Computed values

r²SCAN+rVV10 gives ordered Rb0.5K1.5AgBi (Pm, No. 6) a 4p orbital population per Rb atom (occupied states) of 6.0, a VBM-referenced center of mass of the occupied Rb 4p partial DOS of -11.88 eV, a 3p orbital population per K atom (occupied states) of 6.0, a VBM-referenced center of mass of the occupied K 3p partial DOS of -14.68 eV, a 4d orbital population per Ag atom (occupied states) of 9.9 and a VBM-referenced center of mass of the occupied Ag 4d partial DOS of -3.85 eV. r²SCAN+rVV10 gives BaAu2S2 (I41/amd, No. 141) a principal component of the electric field gradient at the barium site of 2.17 ×10²¹ V/m², a η_Q(Ba) of 0.00, an unsigned quadrupole coupling constant (QCC) of Ba of 12.4 MHz, a max. NQR freq. (Ba) of 6.20 MHz, a principal component of the electric field gradient at the sulfur site of -9.23 ×10²¹ V/m² and a η_Q(S) of 0.11. r²SCAN gives CaPdGeO5 (C2/c, No. 15) a density of states effective mass for electrons of 1.2 m_0, an effective density of states at the conduction band edge at 300 K of 3.2e+19 per cm³, a ΔE to next CB of 0.35 eV, an effective hole mass of 2.2 m_0, a hole DOS mass m_dh of 6.1 m_0 and an effective density of states in the valence band at 300 K of 3.8e+20 per cm³. r²SCAN+rVV10 predicts that C10H10F6O (P-1) has an enthalpy of formation of -0.62 eV atom⁻¹. r²SCAN gives NiRu4Ir7 (P-1, No. 2) a net magnetic moment μ of 0.00 μ_B/atom. r²SCAN predicts that CoNb4C2S4 (P2/m, No. 10) has a product of resistivity and electron mean free path along the least favourable axis of 113 ×10⁻¹⁶ Ω m². HSE predicts that RbYFeBr6 (C2, No. 5) has a calculated energy band gap of 3.83 eV. r²SCAN+U predicts that CuNiRhF6 (P42nm, No. 102) has an effective density of states in the valence band at 300 K of 8.9e+20 per cm³, a ΔE to next VB (same spin) of 0.00 eV and an energy separation between the spin-up and spin-down valence-band maxima of 0.66 eV. r²SCAN+U gives TlCdCrF6 (Imma, No. 74) a distance to the convex hull of 29 meV per atom, a theoretical density of 5.78 g/cc and a formation energy per atom including spin-orbit coupling of -2.601 eV atom⁻¹. r²SCAN+rVV10 predicts that Cs2HgO2 (I4/mmm) has a 5p orbital population per Cs atom (occupied states) of 5.9, a VBM-referenced center of mass of the occupied Cs 5p partial DOS of -7.73 eV, a 5d orbital population per Hg atom (occupied states) of 9.6, a VBM-referenced center of mass of the occupied Hg 5d partial DOS of -6.51 eV, a 2p orbital population per O atom (occupied states) of 5.2 and a VBM-referenced center of mass of the occupied O 2p partial DOS of -1.34 eV. r²SCAN+U+rVV10 predicts that ordered Cs0.5K0.5NiCl4 (R-3, No. 148) has a distance to the convex hull of 178 meV per atom and a theoretical density of 2.71 g/cc. r²SCAN predicts that Er(HSO4)3-II has a Bader volume averaged over Er sites of 12.3 Å^3, a Bader volume averaged over H sites of 1.5 Å^3, a Bader volume averaged over S sites of 3.5 Å^3 and a Bader volume averaged over O sites of 15.7 Å^3. r²SCAN+U predicts that La2Ti3VO10 (C222, No. 21) has a principal component of the electric field gradient at the lanthanum site of -9.27 ×10²¹ V/m², a η_Q(La) of 0.26, an unsigned quadrupole coupling constant (QCC) of La of 46.2 MHz and a max. NQR freq. (La) of 9.83 MHz. r²SCAN+rVV10 predicts that Y6Sb5S (C2/m, No. 12) has a hyperbolic window width of 0.00 eV and an avg. Im ε_inter for λ from 800 to 2500 nm of 3.7. r²SCAN gives Ga27As25N2 (R3m, No. 160) a 4s orbital population per Ga atom (occupied states) of 1.0, a centroid of the occupied Ga 4s PDOS (E_F = 0) of -7.09 eV, a 4p orbital population per Ga atom (occupied states) of 1.7, a centroid of the occupied Ga 4p PDOS (E_F = 0) of -4.20 eV, a 4s orbital population per As atom (occupied states) of 1.4 and a centroid of the occupied As 4s PDOS (E_F = 0) of -11.05 eV. r²SCAN gives LiSrAlF6 (P21/c, No. 14) a principal component of the electric field gradient at the lithium site of 0.098 ×10²¹ V/m², a η_Q(Li) of 0.97, an unsigned quadrupole coupling constant (QCC) of Li of 0.094 MHz, a max. NQR freq. (Li) of 0.054 MHz, a principal component of the electric field gradient at the strontium site of -5.91 ×10²¹ V/m² and a η_Q(Sr) of 0.97.